First-principles data

gaseous TeF2⁻, doublet, anion of: tellurium difluoride; ωB97X-D3(BJ); Hirshfeld charge q(Te) -0.14 e; q$_{Hirshfeld}$ per F atom -0.43 e; Hirshfeld spin population ρ$_{spin}$(Te) 0.89; integrated spin density on each F atom (Hirshfeld partitioning) 0.06
uncovered MgO (100) crystal face, etch step *OH + *OH → *O + H2O(g) (H2O forming from OH and a neighbouring OH; once the site has reacted with 2 HF), 1.41 nm² supercell; r²SCAN+rVV10 (remark: the saddle covers only a later part of the step; so low a frequency is only rough); ν$_{imag}$(TS) (lower bound) 107 1/cm
polar Pca2₁ phase of Hf$_{0.5}$Zr$_{0.5}$O$_2$ with 12.5 cat.% La and compensating vacancies on 3.12% of O sites, zero external stress, random alloy modelled by one Hf$_{14}$Zr$_{14}$La$_4$O$_{62}$ SQS; r²SCAN+rVV10; unit-cell volume per cation site 34.87 Å^3; mean displacement of the anions along the polar axis from the cubic fluorite positions 0.223 angstrom
interstitial H in a-InGaZnO$_4$ at a reduced density of 5.24 g/cm³, 168-atom cell, configuration 4; HISS + transition-state theory with r²SCAN prefactors (remark: a learned potential made the glass; the activation energy is too high, to judge by measurements; the highest saddle's energy is only estimated); log10 of the defect diffusivity in cm²/s, charge +1, 100 °C -20.6; log10 of the defect diffusivity in cm²/s, charge +1, 200 °C -16.9; log10 of the defect diffusivity in cm²/s, charge +1, 300 °C -14.4; log10 of the defect diffusivity in cm²/s, charge +1, 400 °C -12.7